Within GGA-PBE, monoclinic TiTa$_2$NbN$_4$ (space group P2/m, monoclinic) is found to have a density of states N(E) averaged over approximately E$_F$ ± 0.2 eV of 0.442 states/eV per atom.
trigonal In$_2$AlP$_2$As (space group P3m1, trigonal) was studied in GGA-PBEsol, where its c$_{33}$ equals 131.8 GPa, its c$_{44}$ equals 29.78 GPa, its ν$_H$ equals 0.287, its empirically predicted hardness H$_V$ equals 5.129 GPa, its v$_L$ (polycrystal) equals 5.056 km s⁻¹ and its polycrystalline shear wave velocity equals 2.765 km s⁻¹.
tetragonal Sc$_4$Sb$_2$O (space group I4/mmm, tetragonal) was studied in GGA-PBE, where its formation energy per atom equals -1.42 eV atom⁻¹.
Within LDA, rhombohedral LiAlS$_2$ (lithium aluminum disulfide) (space group R$\bar{3}$m, rhombohedral) is found to have a conduction-band effective mass of 0.50 m_e.